Calculated properties

We ran DFT (PBEsol) on N hopping between interstitial positions in zinc-blende silicon carbide (path: the lowest for long-range travel, charge 0) (remark: a rival form or path lies close; not checked against measurements) and found that its lowest principal value of the elastic dipole difference, saddle point minus orientation-averaged ground state (positive = expansive) is -19.7 eV, its ΔP2 (ΔP1 ≤ ΔP2 ≤ ΔP3), principal values of the saddle-point elastic dipole minus the orientation-averaged ground-state dipole, positive = expansive is -4.0 eV and its largest eigenvalue of ΔPij = Pij(saddle) − ⟨Pij(ground state)⟩ averaged over orientations (positive for lattice expansion) is 10.2 eV.

We ran RPBE on the Ge–vacancy pair moving on the Co sublattice in hcp cobalt [P6₃/mmc] (path: the lowest for long-range travel) (remark: a rival form or path lies close; this method missed its lab check) and found that its lowest principal value of the elastic dipole difference, saddle point minus orientation-averaged ground state (positive = expansive) is -1.8 eV, its ΔP2 (ΔP1 ≤ ΔP2 ≤ ΔP3), principal values of the saddle-point elastic dipole minus the orientation-averaged ground-state dipole, positive = expansive is 2.3 eV and its largest eigenvalue of ΔPij = Pij(saddle) − ⟨Pij(ground state)⟩ averaged over orientations (positive for lattice expansion) is 6.3 eV.

We ran r2SCAN meta-GGA on Sn hopping between interstitial positions in monoclinic zirconia (path: the lowest for long-range travel along one line, charge +4) (remark: not checked against measurements) and found that its lowest principal value of the elastic dipole difference, saddle point minus orientation-averaged ground state (positive = expansive) is 0.7 eV, its ΔP2 (ΔP1 ≤ ΔP2 ≤ ΔP3), principal values of the saddle-point elastic dipole minus the orientation-averaged ground-state dipole, positive = expansive is 5.3 eV and its largest eigenvalue of ΔPij = Pij(saddle) − ⟨Pij(ground state)⟩ averaged over orientations (positive for lattice expansion) is 18.5 eV.

We ran RPBE on C hopping between interstitial positions in cubic zirconium nitride (path: the lowest for long-range travel) (remark: not checked against measurements) and found that its lowest principal value of the elastic dipole difference, saddle point minus orientation-averaged ground state (positive = expansive) is -1.5 eV, its ΔP2 (ΔP1 ≤ ΔP2 ≤ ΔP3), principal values of the saddle-point elastic dipole minus the orientation-averaged ground-state dipole, positive = expansive is 2.7 eV and its largest eigenvalue of ΔPij = Pij(saddle) − ⟨Pij(ground state)⟩ averaged over orientations (positive for lattice expansion) is 2.7 eV.